Simulation summary

Task: estimate the r2SCAN+rVV10 result for orthorhombic InZnGeAs₃ (space group C222₁, orthorhombic) (temperature: 300).
Answer: largest principal value of the r2SCAN BTE lattice thermal conductivity tensor at room temperature 13.31 W m⁻¹ K⁻¹, average LTC at room temperature excluding isotope scattering, from r2SCAN Boltzmann transport calculations 12.45 W m⁻¹ K⁻¹, proportion of heat-carrying phonon scattering due to four-phonon interactions in an r2SCAN BTE calculation at room temperature 10.0 %, phonon MFP at 50% of cumulative κL at room temperature from the Boltzmann transport equation with r2SCAN 229.2 nm, BTE-calculated LTC along the a axis at room temperature using r2SCAN 13.17 W m⁻¹ K⁻¹ and phonon thermal conductivity along b at room temperature from r²SCAN Boltzmann transport calculations 10.47 W m⁻¹ K⁻¹

Q: What does DFT-r2SCAN give for tetragonal Ti₄MgN₅ (space group I4/m, tetragonal)?
A: The atomic volume is 9.5 Å3/atom.

Q: What does r2SCAN+rVV10 give for the (105) surface of Ta2WSi6 (space group I4/mmm)?
A: The WF is 4.79 eV.

Task: estimate the DFT-r2SCAN result for cubic La₃SrTe₄ (space group Pm-3m, cubic).
Answer: atomic volume 34.8 Å3/atom

Q: What does DFT-r2SCAN give for orthorhombic TaSc₃N₄ (space group Cmmm, orthorhombic)?
A: The frequency of the highest optical mode at q = 0 neglecting LO–TO splitting is 623 cm⁻¹, the lowest optical phonon frequency is 163 cm⁻¹ and the rms vibrational wavenumber is 407 cm⁻¹.

Q: What does DFT-r2SCAN give for tetragonal SnZn₂Ti (space group P4/mmm, tetragonal)?
A: The atomic volume is 16.6 Å3/atom.

Task: estimate the r2SCAN with independent particles and HSE06's gap result for hexagonal Mg₃As₂I₁₂ (space group P622, hexagonal).
Answer: Abbe value 8.6, polarization anisotropy of the absorption onset 0.02 eV, IPA optical dielectric constant 3.30, photovoltaic efficiency limit for an absorber thickness of 500 nm 0.7 % and α at λ = 589 nm 0.00 per μm

Q: What does HSE06, with r2SCAN's spin-orbit correction give for hexagonal GaGeAsSe (space group P6₃mc, hexagonal) (wavelength: 580, thickness: 500, diameter: 5, bias: 0, gap: HSE06, bands: semilocal)?
A: The calculated bandgap of the photodiode absorber is 1.07 eV.

Q: What does r2SCAN+rVV10 give for hexagonal CdKAs (space group P6₃/mmc, hexagonal)?
A: The calculated bandgap energy is 0.25 eV.

Q: What does DFT-r2SCAN give for chalcopyrite BeSiN2 (space group I-42d)?
A: The optical dielectric constant calculated with r2SCAN is 4.29.

Q: What does DFT-HSE06 give for rhombohedral Ga₃Mg₃N₅ (space group R3m, rhombohedral)?
A: The formation enthalpy is -0.60 eV atom⁻¹.

Task: estimate the DFT-r2SCAN result for hexagonal In₃CuRu₂Zr₃ (space group P-62m, hexagonal).
Answer: formation enthalpy -0.47 eV atom⁻¹

Q: What does phonons at Γ and the response to a field (r2SCAN+rVV10) give for SnGeSeS (space group P21/m)?
A: The zero-frequency dielectric constant ε(0) given to AMSET is 23.3 and the effective polar-mode energy Epo is 27 meV.

Q: What does Meep, on r2SCAN give for orthorhombic WTiSi₄ (space group F222, orthorhombic)?
A: The wire-grid extinction ratio (ER) at λ = 365 nm is 53.2 dB and the transmittance of the wire-grid polariser at a wavelength of 365 nm is 59 %.

Q: What does r2SCAN+rVV10 give for the (11-1) face of monoclinic Ga₂TlI₃ (space group P2₁/m, monoclinic) (remark: perhaps lowered by a distortion)?
A: The surface energy σ is 0.25 J/m^2.

Q: What does Boltzmann equation in r2SCAN+U give for tetragonal HfCrSbO₆ (space group P4₂nm, tetragonal)?
A: The proportion of κ_lat due to intermode phonon tunnelling at room temperature (Boltzmann transport, r²SCAN+U) is 1.73 % and the average phonon linewidth-to-frequency ratio at room temperature from the Boltzmann transport equation with r2SCAN+U is 0.90 %.

Q: What does r2SCANh give for cubic PbPdTi (space group F-43m, cubic)?
A: The calculated direct band gap is 1.61 eV, the density is 9.86 g/cm³ and the energy relative to competing phases is -31 meV/atom.

Q: What does DFT-r2SCAN give for tetragonal PtS (space group P4₂/mmc, tetragonal)?
A: The calculated direct band gap is 0.79 eV.
Measurements on PtS (P42/mmc) find a band gap of 0.64 eV (thermal gap).

Q: What does DFT-HSE06 give for monoclinic RhAlO₃ (space group C2/m, monoclinic)?
A: The BTE-calculated a-axis lattice thermal conductivity κL at room temperature at the HSE06 level is 44.14 W m⁻¹ K⁻¹, the κ_lat along the b axis at room temperature from the phonon Boltzmann equation in HSE06 is 108.28 W m⁻¹ K⁻¹, the phonon thermal conductivity along c at room temperature from Boltzmann transport calculations with the HSE06 hybrid functional is 49.35 W m⁻¹ K⁻¹, the phonon mean-free-path at a normalised accumulated thermal conductivity of 0.5 at room temperature (Peierls–Boltzmann equation, HSE06) is 132.2 nm, the κL,avg (300 K, isotopically pure, BTE, HSE06) is 68.55 W m⁻¹ K⁻¹ and the Γ_4ph/Γ_total of heat-carrying modes (300 K, BTE, HSE06) is 2.8 %.

Q: What does DFT-r2SCAN give for the (10-1) face of monoclinic B₂O₃ (space group Cc, monoclinic)?
A: The surface energy σ is 0.61 J/m^2.
As measured, B2O3 (phase not stated) has a mean surface energy of 0.096 J/m² (solid).

Q: What does r2SCAN+rVV10 give for Zr3In (space group Pm-3m)?
A: The net magnetization is 0.00 μB per atom.

Task: estimate the DFT-r2SCAN result for the (331) surface of Ba2PbTiO6 (space group Fm-3m).
Answer: surface energy σ 1.08 J/m^2

Q: What does DFT-r2SCAN give for trigonal Zr₆AlN₈ (space group P3m1, trigonal)?
A: The smallest eigenvalue of the plasma frequency tensor is 0.72 eV, the intermediate-to-maximum principal plasma frequency ratio is 1, the solar absorptance αs (flat surface) is 46 %, the light transmittance τv of a layer of thickness 10 nm under daylight illumination is 81 %, the Q_LSP (−ε′/ε″) at 800 nm is 5.21 and the R at 800 nm is 87 %.

Task: estimate the DFT-r2SCAN result for orthorhombic Sc₃CaO₅ (space group Cmcm, orthorhombic).
Answer: net magnetization 0.00 μB per atom

Task: estimate the Boltzmann equation in the hybrid HSE06 result for MgGa2SiN4 (space group Pmn21) (temperature: 300).
Answer: HSE06 lattice thermal conductivity κ_lat at room temperature, averaged over x, y and z 77.0 W m⁻¹ K⁻¹, HSE06-BTE phonon thermal conductivity at room temperature, minimised over all directions 71.79 W m⁻¹ K⁻¹, lattice thermal conductivity anisotropy ratio κ_max/κ_min at room temperature (BTE, HSE06) 1.15, mean frequency-normalised phonon linewidth at room temperature from HSE06 Boltzmann transport 0.42 % and κC/(κP + κC) at room temperature (phonon BTE, HSE06) 0.25 %

Q: What does r2SCAN+rVV10 give for In2AlSb3 (space group I-4m2)?
A: The BTE-calculated LTC along the a axis at room temperature using r2SCAN is 13.62 W m⁻¹ K⁻¹, the phonon thermal conductivity along b at room temperature from r²SCAN Boltzmann transport calculations is 13.62 W m⁻¹ K⁻¹, the r2SCAN BTE lattice thermal conductivity along c at room temperature is 8.02 W m⁻¹ K⁻¹, the phonon MFP at 50% of cumulative κL at room temperature from the Boltzmann transport equation with r2SCAN is 237.1 nm, the average LTC at room temperature excluding isotope scattering, from r2SCAN Boltzmann transport calculations is 11.82 W m⁻¹ K⁻¹ and the proportion of heat-carrying phonon scattering due to four-phonon interactions in an r2SCAN BTE calculation at room temperature is 20.2 %.

Task: estimate the an optimally tuned hybrid (PBE-based, with a spin-orbit correction) result for monoclinic V₃Mg₃BaTlO₁₂ (space group C2/c, monoclinic).
Answer: calculated optimally tuned hybrid-functional separation between the lowest direct gap and the fundamental gap 0.00 eV

Task: estimate the Meep, on r2SCAN result for orthorhombic MoWScB₆ (space group Pbam, orthorhombic).
Answer: contrast for dense lines and spaces on the mask 97.2 % and mask-induced best-focus difference between two pitches 5.3 nm

Q: What does DFT-r2SCAN give for the (105) face of tetragonal Zn₄HgPt₅ (space group P4/mmm, tetragonal)?
A: The WF is 4.97 eV.

Q: What does r2SCAN+D4 give for hexagonal WSi₂ (space group P6₃/mmc, hexagonal)?
A: The calculated bandgap energy is 0.00 eV.
Experiment gives WSi2 (hexagonal, P6222) a band gap of 0.4 eV (film, thermal gap from intrinsic region above 800 K, metastable phase, sheet resistivity vs temperature).

Q: What does DFT-r2SCAN give for CdV4O11 (space group Cmcm)?
A: The formation enthalpy is -2.36 eV atom⁻¹.

Task: estimate the BSE on r2SCAN result for orthorhombic OF₆C (space group Cmc2₁, orthorhombic).
Answer: oxygen K-edge XANES linear dichroic signal 22.60 Mb and BSE core-exciton binding energy of the first O K-edge peak 9.9 eV